{"formula": "Sr2ZrRuO6", "sg": "I4/m", "case": "neutral O vacancy (6-fold site), 30-atom cell, from the pure elements", "xc": "PBEsol", "ΔE_f [eV]": 4.96}
{"formula": "rhombohedral LaAlO3", "sg": "R-3c", "case": "(11-20) facet, thickness t = 8.1 Å", "xc": "PBE", "electron affinity χ [eV]": 2.39}
{"formula": "GeCSi6", "sg": "Cm", "case": "(0 1 0) facet, thickness t = 5.5 Å", "xc": "PBEsol", "remark": "doubtful: the cells may differ in a second way, such as a distortion that only some of them made, so their differences needn't come from the stated change", "average DOS within approximately ±0.2 eV of the Fermi level [states/eV per atom]": 0.272}
{"formula": "NaBiSSe", "sg": "R3m", "case": "(11-20) facet, thickness t = 4.1 Å", "xc": "HSE06@PBE", "calculated VBM–CBM gap [eV]": 2.89}